An O atom (of a hydroxyl; neighbours Zn at 1.97 Å (which has 4 O), Zn at 1.99 Å (5 O), Zn at 2.02 Å (3 O); H at 1.014 Å; 1.01 Å from the defect) at interstitial H (charge -1; as a hydroxyl; nearest metals Zn at 2.2 Å, Zn at 2.3 Å, Zn at 2.4 Å, Zn at 2.6 Å and In at 2.8 Å) in non-crystalline In-Zn oxide of metal composition In:Zn = 1:3 was studied in HSE06 ΔSCF on r2SCAN geometries (remark: a learned potential made the glass; it may ionize in a larger cell; metals trap two of the electrons, and in HSE06 such forms are almost never as stable as charge +1; without the cell's charged background, about 0.2 eV higher per unit of positive charge), where its ΔBE(O 1s) relative to the O mean in the defect-free film equals 0.72 eV.
An O atom (bonded to 3 Al at 1.76 to 1.85 Å; 4.7 Å into the amorphous Al2O3 from the interface) in a stack of orthorhombic Hf0.5Zr0.5O2(100) on amorphous Al2O3 was studied in r2SCAN ΔSCF on HSE06 geometries (remark: atoms' shifts narrowly missed their lab check; one small model of the interface; the alloy is an ordered stand-in; includes this model's interface dipole), where its O 1s binding energy shift with respect to the average peak position within the orthorhombic Hf0.5Zr0.5O2 equals 1.49 eV.
Within HSE06 ΔSCF on r2SCAN geometries, Si substituting for Ga paired with the O self-interstitial in ZnGaInO4 (P2/m) (Ga and Zn ordered in rows, charge +1, on the O site with 1 Ga at 1.94 Å and 3 In at 2.21 to 2.23 Å, atom: O with 1 O at 1.44 Å, 1 Si at 1.76 Å and 1 In at 2.26 Å, part of the defect) (remark: such values missed their lab check) is found to have an O 1s core-level shift with respect to the site-averaged pristine bulk value of 2.66 eV.
An O atom (bonded to C; 2.9 Å above the adsorbate-free surface's top heavy atom; one of 2 alike) of intact adsorbed Mo(CO)6 on bare (-111) surface of monoclinic HfO2 (0.76 nm⁻² coverage) was studied in HSE06 ΔSCF on r2SCAN+rVV10 geometries (remark: not checked against measurements), where its core-level O 1s binding-energy shift (relative to O bonded to C in gaseous hexacarbonylmolybdenum) equals -1.49 eV.
An O atom (neighbours Ga at 1.84 Å (which has 4 O), Ga at 1.88 Å (4 O), Ga at 1.95 Å (5 O); 2.58 Å from the defect) at interstitial H (charge -1; as H on metal; nearest metals Ga at 1.6 Å, Ga at 2.5 Å, Ga at 2.6 Å, Ga at 2.8 Å and Ga at 3.7 Å) in am-Ga2O3 was studied in HSE06 ΔSCF on r2SCAN geometries (remark: not checked against measurements; a learned potential made the glass; usually not the lowest form at this charge; includes a lasting rearrangement of the glass; without the cell's charged background, about 0.2 eV higher per unit of positive charge), where its ΔBE(O 1s) relative to the O mean in the defect-free film equals 0.14 eV.
An O atom (in C7H6O; bonded to C, and to Si of the surface) of reacted benzaldehyde (turned into C8H9O (with CH3 from the slab, on Si)) on (101) face of alpha-cristobalite SiO2 with 2.4 O-bound trimethylsilyl groups and 2.4 OH groups per square nanometre (0.61 nm⁻² coverage) was studied in r2SCAN ΔSCF on r2SCAN+rVV10 geometries (remark: not checked against measurements; one of several forms of this termination; other products may be lower), where its core-level O 1s binding-energy shift (relative to O bonded to C in gaseous benzaldehyde) equals -0.85 eV, its initial-state part of the O 1s shift (relative to O bonded to C in gaseous benzaldehyde) equals -0.35 eV and its final-state (screening) part of the O 1s shift (relative to O bonded to C in gaseous benzaldehyde) equals -0.50 eV.
An O atom (bonded to 3 Hf at 2.03 to 2.12 Å; 2.8 Å from the defect's centre; 5.8 Å into the amorphous HfO2 from the interface) at interstitial H (charge -1; 4.2 Å into the amorphous HfO2 from the interface) in a stack of amorphous HfO2 on amorphous Al2O3 was studied in r2SCAN ΔSCF on HSE06 geometries (remark: atoms' shifts narrowly missed their lab check; one small model of the interface; includes a wider rearrangement of the stack), where its ΔBE(O 1s) vs. the interior mean of defect-free amorphous HfO2 equals -0.28 eV.
Within PBEsol ΔSCF on HSE06 geometries, an O atom (bonded to 2 Si at 1.61 to 1.64 Å with an angle of 149°; 2.0 Å from the defect's centre; 0.3 Å into the amorphous SiO2 from the interface) at a regular Si-Si bond with added 2 H (charge 0; 1.3 Å into the Si from the interface) in a stack of nitrided SiO2 on Si(001) (remark: atoms' shifts narrowly missed their lab check; one small model of the interface) is found to have a ΔBE(O 1s) vs. the interior mean of defect-free amorphous SiO2 of -0.63 eV, a ΔE_init(O 1s) relative to the mean binding energy inside defect-free a-SiO2 of 0.25 eV and a total minus initial-state O 1s BE shift, both measured from the mean line inside the amorphous SiO2 with the defect absent of -0.88 eV.
Within HSE06 ΔSCF on r2SCAN geometries, an O atom (neighbours Zn at 1.94 Å (which has 4 O), Zn at 1.95 Å (4 O), Zn at 1.97 Å (3 O), Zn at 2.01 Å (3 O); 2.65 Å from the defect) at an O vacancy (charge 0; the missing O was bonded to 4 Zn; nearest metals Zn at 1.5 Å, Zn at 1.8 Å, Zn at 2.0 Å, Zn at 2.4 Å and Zn at 3.2 Å) in non-crystalline In-Zn oxide of metal composition In:Zn = 1:5 (remark: not checked against measurements; a learned potential made the glass) is found to have a ΔBE(O 1s) relative to the O mean in the defect-free film of 0.12 eV.
Within HSE06 ΔSCF on r2SCAN geometries, a H interstitial defect in ZrHfO4 (Pc) (polar orthorhombic phase, Hf and Zr in alternate (001) planes, charge -1, atom: O with 2 Hf at 2.07 to 2.26 Å, 2 Zr at 2.13 to 2.49 Å and 2 O at 2.52 Å, 2.1 Å from the defect) (remark: such values missed their lab check) is found to have an O 1s core-level shift relative to the same site in the perfect crystal of -0.17 eV and an O 1s core-level shift with respect to the site-averaged pristine bulk value of -0.41 eV.
Within HSE06 ΔSCF on r2SCAN+rVV10 geometries, an O atom (in O4Ru; bonded to Ru, and to 2 Si of the surface; O-Ru 2.17 Å, O-surface Si 1.67 to 1.68 Å; one of 2 alike) of reacted RuO4 (split into Ru (on Si) and 4 × O (on Si)) on chlorine-passivated Si(100)-2×1 surface with a single Cl on every dimer atom (0.85 nm⁻² coverage) (remark: not checked against measurements; other products may be lower) is found to have a chemical shift ΔE_b of the oxygen 1s binding energy relative to oxygen bonded to ruthenium in RuO4 vapour of -1.60 eV.
An O atom (of a hydroxyl; neighbours Zn at 2.08 Å (which has 5 O), In at 2.24 Å (5 O), Zn at 2.26 Å (5 O); H at 0.980 Å; 0.98 Å from the defect) at interstitial H (charge -1; as a hydroxyl; nearest metals Zn at 2.5 Å, Zn at 2.6 Å, In at 2.6 Å, In at 2.6 Å and In at 2.8 Å) in non-crystalline In-Zn oxide of metal composition In:Zn = 2:1 was studied in HSE06 ΔSCF on r2SCAN geometries (remark: a learned potential made the glass; it may ionize in a larger cell; metals trap two of the electrons, and in HSE06 such forms are almost never as stable as charge +1; includes a lasting rearrangement of the glass; without the cell's charged background, about 0.2 eV higher per unit of positive charge), where its ΔBE(O 1s) relative to the O mean in the defect-free film equals 1.07 eV.
Within HSE06 ΔSCF on r2SCAN geometries, an O atom (neighbours Ga at 1.85 Å (which has 4 O), In at 2.14 Å (4 O), Zn at 2.14 Å (4 O), Zn at 2.16 Å (5 O); 2.4 Å from the defect) at an O vacancy (charge +2; the missing O was bonded to 1 In, 1 Ga and 2 Zn; nearest metals In at 2.4 Å, Zn at 2.5 Å, Zn at 2.8 Å, Ga at 3.0 Å and Ga at 3.3 Å) in a-InGaZnO (In:Ga:Zn = 1:3:2) (remark: not checked against measurements; a learned potential made the glass; without the cell's charged background, about 0.2 eV higher per unit of positive charge) is found to have a ΔBE(O 1s) relative to the O mean in the defect-free film of 0.36 eV.
Within r2SCAN ΔSCF, an O atom (neighbours Zn at 1.88 Å (which has 4 O), Zn at 1.91 Å (4 O), In at 2.14 Å (6 O)) in a-InGaZnO (In:Ga:Zn = 3:1:2) (undefected host, quenched structure no. 2) (remark: not checked against measurements; a learned potential made the glass) is found to have a ΔBE(O 1s) relative to the O mean in the defect-free film of -0.21 eV.
An O atom (bonded to 1 Si at 1.67 Å and 2 Hf at 2.11 to 2.28 Å; bonded to the added Si; 2.0 Å into the monoclinic HfO2(010) from the electrode's outer plane) at Si on Ti's site (0.4 Å outside the electrode's outer plane) in a stack of O-enriched TiN(001)/monoclinic HfO2(010)/TiN(001) heterostructure (O excess of 3.7 nm⁻²) was studied in PBEsol ΔSCF on r2SCAN geometries (remark: atoms' shifts narrowly missed their lab check; one small model of the interface; the shift's zero is unsure by a few tenths of an eV), where its binding-energy shift of the O 1s photoelectron line from its mean position in defect-free m-HfO2(010) at 3–5.5 Å from the metal equals 0.54 eV, its initial-state binding-energy shift ΔE_init of O 1s w.r.t. the site average in pristine m-HfO2(010) at a distance of 3 to 5.5 Å from the metal equals 0.45 eV and its final-state (screening) component of the O 1s binding-energy shift with respect to the mean peak position 3–5.5 Å from the metal in monoclinic HfO2(010) without the defect equals 0.09 eV.
An O atom (bonded to 1 Si at 1.69 Å and 2 Hf at 2.12 Å; 2.8 Å from the defect's centre; 0.1 Å into the monoclinic HfO2 from the interface) at interstitial H (charge -1; 2.3 Å into the amorphous SiO2 from the interface) in a stack of layer of (001)-oriented m-HfO2 with an amorphous SiO2 underlayer was studied in r2SCAN ΔSCF on HSE06 geometries (remark: atoms' shifts narrowly missed their lab check; one small model of the interface; includes a wider rearrangement of the stack; atoms move off their sites), where its shift in the oxygen 1s binding energy from its average in the interior of the monoclinic HfO2 in the structure without the defect equals 0.52 eV.
An O atom (of a hydroxyl; neighbours Zn at 2.08 Å (which has 4 O), In at 2.18 Å (5 O), In at 2.35 Å (6 O); H at 0.985 Å; 0.99 Å from the defect) at interstitial H (charge +1; as a hydroxyl; nearest metals In at 2.5 Å, In at 2.7 Å, Zn at 2.7 Å, In at 2.9 Å and In at 3.1 Å) in a-InGaZnO (In:Ga:Zn = 10:1:1) was studied in HSE06 ΔSCF on r2SCAN geometries (remark: a learned potential made the glass; without the cell's charged background, about 0.2 eV higher per unit of positive charge), where its ΔBE(O 1s) relative to the O mean in the defect-free film equals 1.93 eV.
Within LAK ΔSCF on r2SCAN geometries, an O atom (of a hydroxyl; neighbours In at 2.15 Å (which has 5 O), In at 2.22 Å (7 O); H at 0.980 Å; 0.98 Å from the defect) at interstitial H (charge -1; as a hydroxyl; nearest metals Zn at 2.4 Å, In at 2.7 Å, In at 2.8 Å, Ga at 2.9 Å and In at 3.1 Å) in amorphous In-Ga-Zn oxide (In:Ga:Zn = 2:2:1) (remark: a learned potential made the glass; metals trap two of the electrons, and in HSE06 such forms are almost never as stable as charge +1; without the cell's charged background, about 0.2 eV higher per unit of positive charge) is found to have a ΔBE(O 1s) relative to the O mean in the defect-free film of 0.58 eV.
An O atom (bonded to H and C, and to Ru of the surface; donating an H bond to O) of intact adsorbed MeOH on (2×2)-O/Ru(0001) (0.25 ML, hcp hollow) (0.99 nm⁻² coverage) was studied in r2SCAN ΔSCF on r2SCAN+rVV10 geometries (remark: not checked against measurements), where its core-level O 1s binding-energy shift (relative to O bonded to H and C in gaseous MeOH, after adding the adsorbate-free surface's work function) equals -0.64 eV, its initial-state part of the O 1s shift (relative to O bonded to H and C in gaseous MeOH, after adding the adsorbate-free surface's work function) equals 2.53 eV and its final-state (screening) part of the O 1s shift (relative to O bonded to H and C in gaseous MeOH, after adding the adsorbate-free surface's work function) equals -3.17 eV.
Within LAK ΔSCF on r2SCAN geometries, an O atom (neighbours Ga at 1.94 Å (which has 5 O), In at 2.07 Å (5 O), In at 2.09 Å (5 O); 2.44 Å from the defect) at interstitial H (charge -1; as H on metal; nearest metals In at 1.8 Å, In at 2.3 Å, In at 2.4 Å, Zn at 2.7 Å and In at 3.4 Å) in a-InGaZnO (In:Ga:Zn = 5:1:3) (remark: not checked against measurements; a learned potential made the glass; usually not the lowest form at this charge; includes a lasting rearrangement of the glass; without the cell's charged background, about 0.2 eV higher per unit of positive charge) is found to have a ΔBE(O 1s) relative to the O mean in the defect-free film of -0.84 eV.
Within r2SCAN ΔSCF, an O atom (of a hydroxyl; neighbours Ga at 1.93 Å (which has 4 O), In at 2.28 Å (6 O); H at 1.010 Å; 1.01 Å from the defect) at interstitial H (charge +1; as a hydroxyl; nearest metals Ga at 2.4 Å, In at 2.7 Å, Ga at 2.8 Å, In at 2.8 Å and In at 2.8 Å) in amorphous In-Ga-Zn oxide (In:Ga:Zn = 4:2:3) (remark: a learned potential made the glass; without the cell's charged background, about 0.2 eV higher per unit of positive charge) is found to have a ΔBE(O 1s) relative to the O mean in the defect-free film of 1.49 eV.
Within LAK ΔSCF on r2SCAN geometries, an O atom (bonded to 1 Si at 1.59 Å and 1 Pt at 2.00 Å with an angle of 132°; 1.8 Å into the amorphous SiO2 from the electrode's outer plane) in a stack of pair of Pt(111) electrodes separated by amorphous SiO2 (remark: atoms' shifts narrowly missed their lab check; one small model of the interface; the stack has a lower, rebuilt form; the shift's zero is unsure by a few tenths of an eV) is found to have an O 1s XPS chemical shift referenced to the average binding energy of amorphous SiO2 sites 3 to 5.5 Å from the metal of -2.77 eV.
Within r2SCAN ΔSCF on HSE06 geometries, an O atom (bonded to 2 Si at 1.59 to 1.61 Å with an angle of 153°; 4.7 Å into the amorphous SiO2 from the interface at the Si face (0001) of 4H-SiC) in a stack of SiO2 on 4H-SiC(0001) and (000-1) (remark: atoms' shifts narrowly missed their lab check; one small model of the interface) is found to have an O 1s core-level shift with respect to the mean binding energy in the a-SiO2 interior of -0.24 eV.
An O atom (neighbours Ga at 1.89 Å (which has 4 O), Ga at 1.91 Å (5 O), Ga at 2.03 Å (4 O); 2.38 Å from the defect) at interstitial H (charge -1; as H on metal; nearest metals Zn at 1.6 Å, Ga at 1.8 Å, Ga at 2.7 Å, Ga at 3.4 Å and Ga at 3.4 Å) in a-InGaZnO (In:Ga:Zn = 1:4:1) was studied in HSE06 ΔSCF on r2SCAN geometries (remark: not checked against measurements; a learned potential made the glass; usually not the lowest form at this charge; without the cell's charged background, about 0.2 eV higher per unit of positive charge), where its ΔBE(O 1s) relative to the O mean in the defect-free film equals 0.29 eV.